Computed values

We ran DD-PBE0 on interstitial F in amorphous InGaZnO4 of low density (4.75 g/cm³) (at a site where it rests at charge -1 as a fluoride ion, with F bonded to In at 2.16 Å, In at 2.24 Å, Fermi level at the conduction band minimum, against ½F2) (remark: a learned potential made the glass; not checked against measurements; one site in one model) and found that its formation energy of the defect in the -1 charge state is -4.03 eV.

When CCHO_ads on ruthenium (0001) is calculated with rev-vdW-DF2 (remark: this method missed its lab check), the ΔE_f (vs. CH4(g), H2O(g), H2(g)) is 2.30 eV.

When CH2CHCHCHCHCHCC_ads on copper (111) is calculated with r2SCAN+rVV10//rev-vdW-DF2 (remark: the same calculation in rev-vdW-DF2 missed its lab check), the formation energy relative to CH4(g) and H2(g) is 11.07 eV.

We ran RPBE//rev-vdW-DF2 on CHCCHCHCHC on the Si-terminated IrSi(011) surface (axes b < a < c) (remark: the same calculation in rev-vdW-DF2 missed its lab check) and found that its formation energy relative to CH4(g) and H2(g) is 9.42 eV.

When CHNHCHC_ads on nickel (111) is calculated with optB88-vdW//rev-vdW-DF2 (remark: the same calculation in rev-vdW-DF2 missed its lab check), the ΔE_f (vs. CH4(g), NH3(g), H2(g)) is 3.90 eV.

When H adatom on Ir(111) precovered with 6.8 Cl atoms per nm² (1.03 nm² cell) is calculated with optB88-vdW//rev-vdW-DF2 (remark: the same calculation in rev-vdW-DF2 missed its lab check on clean surfaces), the ΔE_f (vs. H2(g)) is -0.44 eV and the weakening of adsorption relative to the clean surface (positive if weaker) is 0.03 eV.

When Al(Me-amd) adsorbed on Al-terminated θ-CuAl2(001) (Me-amd: N,N'-dimethylacetamidinate) is calculated with RPBE//rev-vdW-DF2 (remark: the same calculation in rev-vdW-DF2 missed its lab check), the E_form using solid Al and CH4, NH3 and H2 gases as references is 4.93 eV.

When CH3N(CH3)CH2CHN(CH3)CH3 adsorbed on Si-terminated NiSi2(111) is calculated with RPBE//rev-vdW-DF2 (remark: the same calculation in rev-vdW-DF2 missed its lab check), the ΔE_f (vs. CH4(g), NH3(g), H2(g)) is 7.64 eV.